Computed values

crystal, system, functional, remark, "Ru 3d5/2 binding energy (referenced to the Fermi level, calibrated to one measured line) [eV]", Ru 3d5/2 core-level shift with respect to the substrate line [eV], initial-state Ru 3d5/2 chemical shift referenced to the substrate signal [eV], Ru 3d5/2 final-state shift vs. the substrate line [eV]
clean (0001) surface of ruthenium, "Ru atom (in C7H9Ru; bonded to 5 C, and to 3 Ru of the surface) of the adsorbed product of the step Ru(EtCp)2 → Ru(EtCp)* + EtCp*, surface coverage 0.99 nm⁻²", r2SCAN ΔSCF on r2SCAN+rVV10 geometries, "its lab check passed, but had no case like this; the product may have lower forms; less sure for a transition metal in a compound", 279.77, -0.22, -0.23, 0.01